1. PtGe₆S₂Se₅ [C2/m], pressure: 0.5 GPa: PBEsol lattice parameter a 12.89 angstrom, b 3.809 angstrom, lattice parameter c 11.80 angstrom, mass density 6.328 g/cm^3, average nearest-neighbour interatomic distance 2.558 angstrom, minimum first-shell coordination distance d_min of Ge 2.556 angstrom
2. TiSn₃S₄Te₄ [C2], under biaxial strain of +1.5% in the (100) plane: r2SCAN lattice parameter a 12.82 angstrom, b 7.917 angstrom, lattice parameter c 7.839 angstrom, mass density 5.088 g/cm^3, average nearest-neighbour interatomic distance 2.635 angstrom, minimum first-shell coordination distance d_min of S 2.417 angstrom